Computed values

formula	symmetry	case	method	remark	result
Cr6PdPtN2	Fm-3m	+4.5% shear strain between [001] and [110]	r²SCAN	-	avg. NN distance rNN 2.052 Å; d_min(Pt–first shell) 2.649 Å; maximum first-shell bond length around platinum 2.735 Å
tetragonal CoFe3Pt2	P4/mmm	-	HISS	doubtful: it relaxed to a cell whose proportions differ from the given one's by over 8%; without LO-TO splitting	maximum zone-center phonon frequency (no LO-TO splitting) 298 cm^-1
MgTaCo2	P4/mmm	-0.8% biaxial strain in the (001) plane	HISS	-	calculated VBM–CBM gap 0.00 eV
tetragonal AgAuIn4	P4/mmm	-	r²SCAN	without LO-TO splitting	maximum zone-center phonon frequency (no LO-TO splitting) 147 cm^-1
tetragonal Al2Ba2O5	I-42m	-	r²SCAN	-	formation energy per atom -3.05 eV/atom
triclinic H3S2	P1	-	r2SCAN+rVV10	-	atomic volume 14.9 Å^3/atom
rhombohedral BiCsS2	R3m	-	mBJ	-	effective mass of electrons 0.33 m0
Sn2PtS3Te3	P3m1	-	r2SCAN+rVV10	-	atomic volume 25.7 Å^3/atom
tetragonal Al6N8SnZn	P-42m	-	PET-OMat-S (machine-learned potential)	-	VRH shear modulus G 105.5 GPa; isotropic Young's modulus in the Voigt–Reuss–Hill (VRH) scheme 263.4 GPa; C11 264.9 GPa; C12 130.3 GPa; C13 131.7 GPa; C33 252.9 GPa
tetragonal BaN2Ti	P4/nmm	-	SevenNet-0 (machine-learned potential)	-	frequency of the lowest Γ-point optical mode (negative values denote imaginary frequencies) 69.35 cm^-1
Ba2Rh2Zn	Immm	-	PBEsol	without LO-TO splitting	maximum zone-center phonon frequency (no LO-TO splitting) 218 cm^-1
trigonal ordered PtTe1.5S0.5	P-3m1	-	rVV10	-	atomic volume 25.2 Å^3/atom